Computed values

r²SCAN+rVV10 run on BaTeSe2 (C222) finished: heat of formation = -1.13 eV/atom
r2SCAN run on Ca3Ni2In5 (P4/mbm) finished: spectral width of the hyperbolic regime = 0.00 eV, absorptive part ε2 of the interband dielectric function averaged from 800 to 2500 nm = 41
r2SCAN run on Hf2NbSi2 (P4/mbm) finished: volume per atom = 17.2 Å³ per atom
r2SCAN run on Ti5Co2Zn4 (Pbam) finished: net magnetic moment μ = 0.00 μB per atom
r²SCAN shifted to the HSE06 gap run on SrTl2O4 (Pnma) finished: real part of the refractive index for E ∥ a at 589 nm = 2.64, b-axis refractive index at 589 nm = 2.54, refractive index n in the crystallographic c direction at λ = 589 nm = 2.62
r²SCAN+U run on V2TiAlO6 (R3) finished: C11 = 354 GPa, C12 = 161 GPa, C13 = 150 GPa, C33 = 339 GPa, C44 = 84.1 GPa, C14 = 4.4 GPa
r2SCAN run on ordered Ta0.5Nb0.5PdB (Amm2) finished: volume per atom = 12.4 Å³ per atom
r2SCAN run on Rh5Ni4 (I4/mmm) finished: imaginary part of the interband dielectric function at 3 eV = 16, imaginary part of the interband dielectric function at 5 eV = 4.9
r²SCAN shifted to the HSE06 gap run on K2LiPO4 (C2/m) finished: direct absorption onset at α = 1 μm⁻¹ = 8.15 eV, calculated excess of the optical onset over the energy gap = 1.38 eV, direct absorption onset at α = 10 μm⁻¹ = 8.60 eV, direct contribution to the absorption coefficient at 589 nm = 0.00 per μm, ideal solar conversion efficiency of a 0.5 micron thick PV cell without phonon-assisted absorption = 0.0 %
r²SCAN shifted to the HSE06 gap run on KBCF6 (P2_1/c) finished: direct absorption onset at α = 1 μm⁻¹ = 9.56 eV, calculated excess of the optical onset over the energy gap = 0.36 eV, direct absorption onset at α = 10 μm⁻¹ = 10.14 eV, direct contribution to the absorption coefficient at 589 nm = 0.00 per μm, ideal solar conversion efficiency of a 0.5 micron thick PV cell without phonon-assisted absorption = 0.0 %
r2SCAN run on NaPr2S2O8F3 (C2/c) finished: B/G ratio = 2.03, speed of longitudinal sound waves = 5.80 km/s, shear wave velocity = 3.16 km/s, average sound speed v_avg = 3.53 km/s, Debye temperature TD = 452 K, amorphous limit of the lattice thermal conductivity = 1.2 W/mK
r²SCAN+U run on monoclinic FeNbO4 (P2/c) finished: magnetic ordering temperature in the mean-field approximation = 68 K, TCW = -72 K, magnon bandwidth W = 8.2 meV, largest spin-wave velocity = 5.7 km/s, minimum spin-wave velocity = 0.47 km/s [measured: Curie-Weiss temperature = -122 K (monoclinic, fit above 60 K, minor α-Fe2O3 impurity, Curie-Weiss fit)]
r2SCAN run on Sr2PdPtO6 (R-3) finished: B0 = 163 GPa
r²SCAN+rVV10 shifted to the HSE06 gap run on C13H20ClN3O2 (P-1) finished: n(0) = 1.73, electronic dielectric constant = 3.00, real refractive index (589 nm) = 1.78, optical birefringence (λ → ∞) = 0.348, birefringence at 589 nm = 0.417, νd = 19
r²SCAN+rVV10 run on C13H11Cl2N2Sb (P2_1/m) finished: effective mass of electrons = 3.10 m_e
r2SCAN run on BaMg2AgAu (I4mm) finished: DOS at the Fermi level (SOC included) = 0.47 per eV per atom
r²SCAN+rVV10 run on CrFeRbTe3 (P2_1/m) finished: absolute local spin moment on Fe including SOC = 3.25 Bohr magnetons, absolute local spin moment on Cr including SOC = 3.13 Bohr magnetons, absolute local spin moment on Te including SOC = 0.14 Bohr magnetons, total ms (with SOC) = 0.79 μB per formula unit
r2SCAN run on Ir2NiHf (P4/mmm) finished: heat of formation = -0.72 eV/atom
r²SCAN shifted to the HSE06 gap + spin-orbit coupling run on PbS3 (P2_1/m) finished: n(0) = 3.51, electronic dielectric constant = 12.4, real refractive index (589 nm) = 3.49, optical birefringence (λ → ∞) = 0.692, birefringence at 589 nm = 0.224, direct absorption onset at α = 1 μm⁻¹ = 0.70 eV
r²SCAN shifted to the HSE06 gap run on SrAlSiN3 (P21) finished: index of refraction at 589 nm along a principal axis tilted 55° from a = 2.09, b-axis refractive index at 589 nm = 2.12, n at 589 nm along the indicatrix axis 26° from the crystallographic c axis = 2.16
r2SCAN run on Eu4KF10 (I4/m) finished: potassium 3p occupation number per atom = 6.0, EF-referenced center of mass of the occupied K 3p partial DOS = -14.40 eV, europium 5d occupation number per atom = 0.7, EF-referenced center of mass of the occupied Eu 5d partial DOS = -7.25 eV, europium 4f occupation number per atom = 6.7, EF-referenced center of mass of the occupied Eu 4f partial DOS = -0.46 eV
r2SCAN run on Zn3AgLa4 (P4/mmm) finished: C11 = 70.7 GPa, C12 = 40.4 GPa, C13 = 41.5 GPa, C33 = 66.7 GPa, C44 = 31.9 GPa, C66 = 33.2 GPa
r2SCAN run on Y2Ag6Al (P-3m1) finished: reflectance (λ = 450 nm) = 59 %, reflectance (λ = 550 nm) = 77 %, reflectance (λ = 633 nm) = 79 %, reflectance (λ = 650 nm) = 79 %
r2SCAN run on Sn3PtSr (I4mm) finished: Sr 4d partial density of states at the Fermi level per eV per Sr atom = 0.19, Pt 5d partial density of states at the Fermi level per eV per Pt atom = 0.21, Sn 5s partial density of states at the Fermi level per eV per Sn atom = 0.056, Sn 5p partial density of states at the Fermi level per eV per Sn atom = 0.33